First-principles data

At the r2SCAN+rVV10 level, Hg2TeS in I-42d shows a calculated band gap of 0.00 eV. According to hybrid DFT (HSE06), Ba3Bi2PuO9 in P-3m1 has a calculated band gap of 0.86 eV. According to DFT (r2SCAN), Bi1 S2 Zr1 in C2/c has a calculated band gap of 0.00 eV. At the hybrid DFT (HSE06) level, Na3 Np1 S6 Zr2 in C2/m shows a calculated band gap of 0.00 eV. According to hybrid DFT (HSE06), F8 Hg2 K1 Tl1 in P2/m has a calculated band gap of 3.33 eV. At the hybrid DFT (HSE06) level, Al1 O6 Os1 Sr1 in P312 shows a calculated band gap of 1.52 eV. At the hybrid DFT (HSE06) level, tungstia in Pm shows a calculated band gap of 4.04 eV. Experiment gives WO3 (P21/c) a band gap of 2.6 eV. At the r2SCAN+rVV10 level, Br11 Cs1 Hg5 in C2/m shows a calculated band gap of 2.52 eV. According to DFT (r2SCAN), Ag1 Mg3 S4 in Pm-3m has a calculated band gap of 0.00 eV. According to hybrid DFT (HSE06), Ca1 Np1 O8 P2 in C2 has a calculated band gap of 3.52 eV. At the r2SCAN+rVV10 level, Al2 Se2 Te2 Zn1 in P1 shows a calculated band gap of 2.36 eV. At the r2SCAN+rVV10 level, K3Ce2HgS6 in C2/m shows a calculated band gap of 0.00 eV. At the hybrid DFT (HSE06) level, Ge1 In2 P4 Sn1 in Fmm2 shows a calculated band gap of 0.00 eV. At the hybrid DFT (HSE06) level, Ag2 Cl9 Hg1 Rb3 in P-3m1 shows a calculated band gap of 0.00 eV. At the hybrid DFT (HSE06) level, stannous selenide in Fmm2 shows a calculated band gap of 0.00 eV. Experiment gives SnSe (orthorhombic distorted rock salt) a band gap of 0.9 eV (300 K, indirect). At the hybrid DFT (HSE06) level, Am1 Co1 Fr1 S3 in Cmcm shows a calculated band gap of 0.71 eV. At the hybrid DFT (HSE06) level, Br6 Cs1 Mn1 Y1 in P312 shows a calculated band gap of 4.82 eV. At the DFT (r2SCAN) level, Au2 In1 Rh1 in P4/mmm shows a calculated band gap of 0.00 eV. At the hybrid DFT (HSE06) level, Be1 Cs1 F4 Rb1 in P2_1/m shows a calculated band gap of 8.71 eV. At the hybrid DFT (HSE06) level, hexagonal gallium monosulfide shows a calculated band gap of 2.33 eV. Experimentally, it has a band gap of 2.5 eV. At the hybrid DFT (HSE06) level, Al1 Cu1 Se1 Te1 in Cc shows a calculated band gap of 2.17 eV. At the DFT (r2SCAN) level, Ni12 P7 Tb2 in P-6 (remark: 4f levels left out) shows a calculated band gap of 0.00 eV. According to hybrid DFT (HSE06), Te4 V1 in P4/nbm has a calculated band gap of 0.00 eV. At the DFT (r2SCAN) level, Cr1 Ge1 Ti1 in P-62m shows a calculated band gap of 0.00 eV.